Computed values

formula  space group  case  method  remark  result  observed
CaGe2  P-3m1  -  r2SCAN  -  current spin polarization P (majority minus minority) 0.00 %; minimum directional plasma frequency 1.32 eV; ω_p (maximum over directions) 1.92 eV; ρλ product 84.6 10⁻¹⁶ Ω m²; resistivity–mean free path product along the most favorable axis 69.6 10⁻¹⁶ Ω m²; resistivity–mean free path product along the least favorable axis 148.6 10⁻¹⁶ Ω m²  -
FeNi2  I4/mmm  (102) surface  r2SCAN  -  electron work function 4.67 eV  -
Mn2TaGa  Fm-3m, No. 225  -  r2SCAN  -  crystal density 10.29 g/cm^3; energy relative to competing phases 68 meV atom⁻¹; atomization energy per atom 4.46 eV atom⁻¹; electronic DOS g(E_F) 0.68 per eV per atom  -
SiC (silicon carbide)  P6222, No. 180  gap: HSE06, wavelength: 589, thickness: 500  r2SCAN  -  computed Kane energy E_P of the lowest direct interband transition 4.58 eV  -
MgZnO2  Pna21, No. 33  -  a switching path (energies and Berry phases in r²SCAN)  -  intrinsic coercive field 17.7 MV/cm  -
Mg4HgCd4S9  P3m1, No. 156  -  r2SCAN  -  net magnetic moment μ 0.00 μ_B/atom  -
BeAl2SiO6  P42/nmc, No. 137  temperature: 300  r2SCAN  -  LTC in the direction of easiest heat flow at 300 K from the phonon Boltzmann equation at the r2SCAN level 45.27 W/(m K); direction-averaged phonon thermal conductivity of the isotopically pure crystal at 300 K from the Boltzmann transport equation with r2SCAN 38.87 W/(m K); four-phonon scattering rate of heat-carrying phonons normalized to their total rate at 300 K (Boltzmann equation, r2SCAN functional) 2.0 %; phonon mean free path at 50% cumulative lattice thermal conductivity at 300 K (BTE, r2SCAN) 90.9 nm; r2SCAN phonon thermal conductivity in the a direction at 300 K from Boltzmann transport theory 45.27 W/(m K); b-axis lattice thermal conductivity at 300 K from the Boltzmann transport equation with r2SCAN 45.27 W/(m K)  -
Li3Ag2F4(01-14)  P-3m1, No. 164  -  r2SCAN  -  surface energy σ 0.65 J m⁻²  -
MgNbTe2Cl  P3m1, No. 156  -  HSE06+D3  -  E_f -1.02 eV atom⁻¹  -
π-erbium orthoborate  -  -  r2SCAN  4f levels left out  computed E_gap 6.26 eV  -
Zr3Nb2Zn  P4mm, No. 99  spin-orbit: if heavy  isotropic Eliashberg theory in r²SCAN  -  superconducting transition temperature from isotropic Eliashberg theory 6.9 K  -
Ti9Sn4O26  P42/mnm  -  B3LYP, of the electrons alone, at long wavelengths  -  birefringence Δn 0.162; refractive index (RI) 2.315  -
YNiZnSi2  I-4m2  (103) surface, no spin  r2SCAN  -  surface energy σ 1.38 J m⁻²  -
CsBr2Cl (cesium dibromochloride)  P63/mmc, No. 194  -  HSE06+D3  -  net magnetic moment μ 0.00 μ_B/atom  -
Rh3IrO6  R3, No. 146  -  HSE06  -  computed E_gap 2.13 eV  -
ScFe  Pm-3m, No. 221  double counting: fixed, bands: r2scan, kelvin: 600  r²SCAN+DMFT at 600 K with a fixed double counting  with mostly assumed scattering  electronic contribution to the thermal conductivity of the paramagnetic phase at 600 K (DMFT) 40.0 W/(m K)  -
Sc5Ga2Al13  P4/m, No. 83  -  r2SCAN  -  net magnetic moment μ 0.00 μ_B/atom  -
AcHO  R-3m  -  r2SCAN  -  E_f -2.36 eV atom⁻¹  -
AgGaTe2 (silver gallium telluride)  I-42d, No. 122  -  r2SCAN  -  E_f -0.34 eV atom⁻¹  formation enthalpy -119.6 kJ/mol (298 K, EMF)
RbScTi2O6  R-3, No. 148  -  PBE0  -  high-frequency dielectric constant 3.26; minimum optical phonon frequency at q = 0 53 cm-1; highest optical phonon frequency for q → 0 including the nonanalytic term 759 cm-1  -
Ag2BeSiO4  I-4, No. 82  -  HSE06 with spin-orbit coupling where it matters  -  m_e* 0.43 mₑ  -
Ca3AlSb3  Pnma, No. 62  -  r²SCAN+rVV10  -  E_f -1.02 eV atom⁻¹  -
TiCoB  P-62m, No. 189  -  r2SCAN  -  bulk elastic modulus 251 GPa  -
AgPdO2  Pmmm, No. 47  -  SCAN  -  E_f -0.44 eV atom⁻¹  -
Heusler Ni2ZrGa  -  -  r2SCAN  -  current spin polarization P (majority minus minority) 0.00 %; minimum directional plasma frequency 4.27 eV; ω_p (maximum over directions) 4.27 eV; ρλ product 9.9 10⁻¹⁶ Ω m²; resistivity–mean free path product along the most favorable axis 9.9 10⁻¹⁶ Ω m²; resistivity–mean free path product along the least favorable axis 9.9 10⁻¹⁶ Ω m²  -
BaGeTeO6  P312, No. 149  -  r2SCAN  -  mean atomic volume 14.7 Å³ per atom  -
Li2Cu4AlSi  P4/mmm, No. 123  -  r2SCAN  -  computed E_gap 0.00 eV  -
Al4SnSb2Te  I-4, No. 82  temperature: 300  r²SCAN+rVV10  -  lattice thermal conductivity κ_L in the c direction at 300 K from the phonon BTE with the r2SCAN functional 24.04 W/(m K); isotope effect P = κ_pure/κ_nat − 1 on the lattice thermal conductivity at 300 K in vdW-corrected r2SCAN 5.2 %  -
K2NiF4-type Ba2RuO4  I4/mmm, No. 139  -  r²SCAN+DMFT at 600 K  -  change in resistivity ρ on lowering the assumed scattering rate from Γ to Γ/10 31 %; electronic contribution to the thermal conductivity of the paramagnetic phase at 600 K (DMFT) 3.7 W/(m K)  -
MoRuP2  P63/mmc, No. 194  -  r2SCAN  -  bulk elastic modulus 228 GPa  -
AgGaTeS  Cc  -  r2SCAN  -  mean atomic volume 25.8 Å³ per atom  -
Zn2SnSiN4  Pmn21, No. 31  -  r2SCAN  -  mean atomic volume 11.7 Å³ per atom  -